Calculated properties

## zincblende ZnS (space group F4̄3m), tellurium substitutional on sulfur
r²SCAN results
closest tellurium–zinc distance, charge state +1: 2.56 angstrom
magnitude of the Te displacement from its lattice site for defect charge +1: 0.01 angstrom